Simulation summary

amorphous In-Ga-Zn oxide (In:Ga:Zn = 5:1:3), In atom (bonded to 4 O and 1 H; to 5 O without the defect; 1.96 Å from the defect) at an O vacancy holding one H (charge +1; as H on metal; the missing O was bonded to 3 In and 1 Zn; nearest metals In at 2.0 Å, In at 2.2 Å, Zn at 2.2 Å, In at 2.7 Å and In at 3.5 Å) by HSE06 on r2SCAN geometries (remark: such values missed their lab check, which had only other elements; a learned potential made the glass; the sign means little, as η is near 1) -> C_Q(¹¹⁵In) -210 MHz
fcc iridium (100) surface with 7.6 oxygen atoms per square nanometer, deposited at random sites and annealed, 2 structures sampled and averaged, surface repeat unit of 118 Å² by r²SCAN (remark: not checked against measurements) -> share of surface-reflected electrons that conserve k∥ 0.41, share of reflected electrons that change band 0.38
the aqueous reaction H2O2 + Sn(OH)3(NHSn(OH)3) → Sn(OH)3(OOH) + Sn(OH)3(NH2), undissociated molecules at 1 mol/L in pure water, no explicit solvent by ωB97M-V/C-PCM//B3LYP-D4 (remark: checked against only a few measurements) -> Δ_rG(25 °C) 1.8 kJ mol⁻¹
oxygen vacancy near the SiO2/Si(001) interface, 0.0 Å into the Si from interface 1, total charge 0, reaction: Si-Si + HF → Si-F + H-Si by HISS (remark: one path at one site in one model; an end point may not be fully relaxed; the path dips below its end; not checked against measurements) -> E_FS relative to neutral site + HF(g) -0.12 eV
the gas-phase dissociative electron attachment e⁻ + SnF(NH2) → SnF⁻ + NH2 by B2GP-PLYP-D3(BJ)//ωB97X-D3(BJ) (remark: not checked against measurements) -> reaction threshold energy from thermochemistry at 0 K 2.29 eV
non-crystalline TiO2 with 4.1 surface OH groups per square nanometer, MoCl5 adsorbed on a full inhibitor layer of butanethiol (bound by BuSH + OH* → C4H9S* + H2O; 2.7 per nm²), 1.46 nm² of surface per supercell by HSE06-D3(BJ)//r2SCAN+rVV10 (remark: not checked against measurements; one patch of a glass that a learned potential made) -> molecular adsorption energy (negative if bound) -1.83 eV
clean Mo(110) surface, reaction [C4H7O]* + Mo(CO)6 → [C4H7O]Mo(CO)5* + CO at a full inhibitor layer of butanal (bound by butanal → C4H7O* + ½ H2; 5.9 per nm²), at a gas pressure of 10 Pa, in a 1.54 nm² simulation cell by transition-state theory on optB88-vdW//r2SCAN+rVV10 (remark: not checked against measurements; from a constrained structure, not a true saddle; the final products' energy is unknown; with estimated vibrations) -> log10 of the net rate per site in s⁻¹ at 150 °C, for this reaction in the absence of competing ones -42.6, log10 of the net rate per site in s⁻¹ at 250 °C, for this reaction in the absence of competing ones -35.1, log10 of the net rate per site in s⁻¹ at 350 °C, for this reaction in the absence of competing ones -30.0
amorphous InZnO_x (In/Zn = 1/5), O atom (bonded to 1 In and 3 Zn; 3.40 Å from the defect) at an O vacancy (charge +2; the missing O was bonded to 2 In and 2 Zn; nearest metals In at 1.8 Å, Zn at 2.2 Å, Zn at 2.5 Å, In at 2.9 Å and Zn at 3.2 Å) by r²SCAN (remark: such values missed their lab check; a learned potential made the glass) -> ¹⁷O C_Q -0.95 MHz, quadrupolar asymmetry parameter η_Q 0.84